A N interstitial in α-GeSe (Pnma, orthorhombic) was studied in HSE06 (remark: a lower state may be missing; this method missed its lab check), where its most positive stable charge state equals 1 e.
Zn replacing Al in alpha-Al2O3 (R-3c, rhombohedral) was studied in r2SCAN with HSE06 band edges (remark: a further charge may be stable; this method missed its lab check), where its most positive stable charge state equals 0.00 e and its q_min (lowest stable charge state) equals -1 e.
Within HSE06, Bi replacing Al in AlN is found to have a most positive stable charge state of 2 e and a q_min (lowest stable charge state) of -2 e.
La replacing Si in 4H-SiC (P63mc, hexagonal) (lattice site of multiplicity 2 and Wyckoff letter a, bonded to 4 C, bond lengths averaging 1.88 Å) was studied in r2SCAN with HSE06 band edges (remark: a further charge may be stable; this method missed its lab check), where its most positive stable charge state equals 2 e and its q_min (lowest stable charge state) equals -1 e.
A Ti interstitial in ordered Sc0.125Al0.875N (Cm, monoclinic) (chemically ordered alloy) was studied in DD-RSH-CAM (remark: a lower state may be missing; this method missed its lab check), where its most positive stable charge state equals 4 e.
Ge replacing As in GaAs was studied in r2SCAN with HSE06 band edges (remark: this method missed its lab check), where its most positive stable charge state equals 0.00 e and its q_min (lowest stable charge state) equals -1 e.
Within DD-RSH-CAM, F replacing O in α-quartz SiO2 (P3221, trigonal) (remark: this method missed its lab check) is found to have a most positive stable charge state of 1 e and a q_min (lowest stable charge state) of -1 e.
Within HSE06, Li replacing Ga in ZnInGaO4 (R3m, rhombohedral) (remark: a charge may not be stable; the carriers may be the host's own) is found to have a most positive stable charge state of 2 e.
B on O's site in HfO2 (P42/nmc) was studied in HSE06, where its most positive stable charge state equals 5 e and its q_min (lowest stable charge state) equals -3 e.
Within r2SCAN with HSE06 band edges, P replacing Ti in anatase (TiO2) (remark: this method missed its lab check) is found to have a most positive stable charge state of 1 e and a q_min (lowest stable charge state) of 0.00 e.
Within r2SCAN with HSE06 band edges, Na replacing Ti in cubic SrTiO3 (remark: a further charge may be stable) is found to have a most positive stable charge state of 0.00 e and a q_min (lowest stable charge state) of -3 e.
Within DD-RSH-CAM, Hf replacing Ga in GaP (remark: this method missed its lab check) is found to have a most positive stable charge state of 1 e and a q_min (lowest stable charge state) of -1 e.
A Ti interstitial in fluorite CaF2 was studied in DD-RSH-CAM (remark: a lower state may be missing; the guest may have taken a host atom's site; a further charge may be stable; this method missed its lab check), where its most positive stable charge state equals 4 e.
A Cu interstitial in GeAsSe (Pnna, orthorhombic) was studied in DD-RSH-CAM (remark: a lower state may be missing; a further charge may be stable; this method missed its lab check), where its most positive stable charge state equals 1 e and its q_min (lowest stable charge state) equals -1 e.
Ni on Al's site in YAG (Y3Al5O12) (Ia-3d) (on the 16a site with 6 O neighbours at a mean 1.92 Å) was studied in HSE06 (remark: this method missed its lab check), where its most positive stable charge state equals 1 e and its q_min (lowest stable charge state) equals -1 e.
Sn on Zn's site in ZnTe (F-43m) was studied in r2SCAN+rVV10 with HSE06 band edges (remark: a further charge may be stable), where its most positive stable charge state equals 2 e.